First-principles data

With DFT (PBEsol), we obtain for the As(O) defect (site 1 of 2) in tetragonal Sr2AlNbO6 in I4/m, #87 (1 in 24) a lattice constant a of 5.490 Å, a lattice constant c of 8.153 Å, a mean distance from the doped site to its 2 nearest neighbours of 2.352 Å and a change in volume per atom of 5.035 %.
With DFT (r2SCAN), we obtain for RbZnP in P63/mmc a lattice constant a of 4.082 Å and a lattice constant c of 10.86 Å.
With DFT (r2SCAN), we obtain for cubic YPdAuIn in F-43m, #216 a lattice constant a of 6.853 Å.
With DFT (r2SCAN), we obtain for the In(Ge) defect in post-perovskite MgGeO3 (8.33% In) a lattice constant a of 2.839 Å, a lattice constant b of 9.408 Å, a lattice constant c of 6.982 Å, a mean distance from the doped site to its 6 nearest neighbours of 2.119 Å and a change in volume per atom of 2.493 %.
With DFT (r2SCAN), we obtain for the Ag(Ga) defect in GaSb (1 in 16) a lattice constant a of 6.132 Å, a mean distance from the doped site to its 4 nearest neighbours of 2.666 Å and a change in volume per atom of 0.100 %.
Calculations on the P(N) defect (site 3 of 8) in trigonal Ta2WMo5N8 in P3m1, #156 (12.5% P) with DFT (r2SCAN) yield a lattice constant a of 2.893 Å, a lattice constant c of 23.58 Å, a mean distance from the doped site to its 6 nearest neighbours of 2.445 Å and a change in volume per atom of 4.946 %.
Calculations on Cl substituting for S (next to 4 Ag and 2 Y) in CaYAgS3 in C2/m (1 in 18) with DFT (r2SCAN) yield a lattice constant a of 17.16 Å, a lattice constant b of 3.874 Å, a lattice constant c of 8.235 Å, a mean distance from the doped site to its 6 nearest neighbours of 2.947 Å and a change in volume per atom of 0.231 %.
Calculations on the Y(Zr) defect in hexagonal ZrS2 in P6_3mc, #186 (1 in 8) with r2SCAN+D3(BJ) yield a lattice constant a of 3.711 Å, a lattice constant c of 11.66 Å, a mean distance from the doped site to its 6 nearest neighbours of 2.678 Å and a change in volume per atom of 0.614 %.
With DFT (r2SCAN), we obtain for the Sb(Mn) defect in Heusler Co2MnGa (1 in 8) a lattice constant a of 5.729 Å, a mean distance from the doped site to its 8 nearest neighbours of 2.495 Å and a change in volume per atom of 2.723 %.
Calculations on the Ga(Sn) defect in tetragonal Pt6PdSn in P4/mmm, #123 (1 in 4) with DFT (r2SCAN) yield a lattice constant a of 3.970 Å, a lattice constant c of 7.887 Å, a mean distance from the doped site to its 12 nearest neighbours of 2.769 Å and a change in volume per atom of -1.045 %.
Calculations on the W(Sn) defect in A15 Mo3Sn in Pm-3n, #223 (1 in 8) with DFT (r2SCAN) yield a lattice constant a of 5.089 Å, a mean distance from the doped site to its 12 nearest neighbours of 2.804 Å and a change in volume per atom of -0.264 %.
Calculations on rhombohedral CoNi2Sn4 in R-3m, #166 with DFT (r2SCAN) yield a lattice constant a of 4.063 Å and a lattice constant c of 26.66 Å.
With hybrid DFT (HSE06), we obtain for Pt substituting for Si in wadsleyite (Mg2SiO4) in Imma (1 in 8) a lattice constant a of 5.705 Å, a lattice constant b of 11.56 Å, a lattice constant c of 8.333 Å, a mean distance from the doped site to its 4 nearest neighbours of 1.967 Å and a change in volume per atom of 2.151 %.
With r2SCAN+D3(BJ), we obtain for Sb substituting for Se (site 4 of 4) in 4H-NbSe2 in P-6m2 (1 in 24) a lattice constant a of 3.464 Å, a lattice constant c of 25.13 Å, a mean distance from the doped site to its 3 nearest neighbours of 2.853 Å and a change in volume per atom of -0.037 %.
With DFT (r2SCAN), we obtain for the Al(Si) defect (site 4 of 4) in rhombohedral Ti3Si4C7 in R3m, #160 (25% Al) a lattice constant a of 3.182 Å, a lattice constant c of 56.43 Å, a mean distance from the doped site to its 4 nearest neighbours of 2.016 Å and a change in volume per atom of 2.557 %.
With DFT (r2SCAN), we obtain for TiV5Sb2 in P-4m2 a lattice constant a of 4.959 Å and a lattice constant c of 4.947 Å.
With DFT (r2SCAN), we obtain for As substituting for Te (site 1 of 2) in Zn3SSeTe in Pm (1 in 4) a lattice constant a of 7.051 Å, a lattice constant b of 3.928 Å, a lattice constant c of 9.924 Å, a mean distance from the doped site to its 4 nearest neighbours of 2.411 Å and a change in volume per atom of -2.350 %.
Calculations on CaCo4Sn6 in I-42m with DFT (r2SCAN) yield a lattice constant a of 6.676 Å, a lattice constant c of 9.295 Å, a density of 7.920 g/cm³, a mean distance to the nearest neighbour of 2.574 Å and a shortest distance between two atoms of 2.494 Å.
With hybrid DFT (HSE06), we obtain for Ba substituting for Cs (site 2 of 2) in Cs3As2Cl9 in P-3m1 (1 in 6) a lattice constant a of 7.817 Å, a lattice constant c of 9.060 Å and a change in volume per atom of 3.205 %.
Calculations on the Ag(Pt) defect in orthorhombic NbPtSi in Pnma, #62 (1 in 8) with DFT (r2SCAN) yield a lattice constant a of 6.471 Å, a lattice constant b of 3.809 Å, a lattice constant c of 7.442 Å, a mean distance from the doped site to its 4 nearest neighbours of 2.491 Å and a change in volume per atom of 0.628 %.
Calculations on monoclinic RbCdIrCl6 in C2, #5 with hybrid DFT (HSE06) yield a lattice constant a of 6.575 Å, a lattice constant c of 7.286 Å, a density of 3.670 g/cm³, a mean distance to the nearest neighbour of 2.492 Å and a mean distance from Rb to its 6 nearest neighbours of 3.319 Å.
Calculations on a thin film exposing the (11-20) face of RhPd (about 10 Å thick) with DFT (PBEsol) yield a lattice constant a of 4.687 Å, a lattice constant b of 8.858 Å, a mean distance to the nearest neighbour of 2.615 Å and a height between the outermost atoms of 8.106 Å.
With DFT (r2SCAN), we obtain for tetragonal Mg4RhCu3 in P4/mmm, #123 a lattice constant a of 4.402 Å and a lattice constant c of 6.208 Å.
With DFT (r2SCAN), we obtain for the Ge(Sb) defect in hexagonal Sc4CuC2Sb in P-6m2, #187 (1 in 4) a lattice constant a of 3.386 Å, a lattice constant c of 13.48 Å and a change in volume per atom of -0.908 %.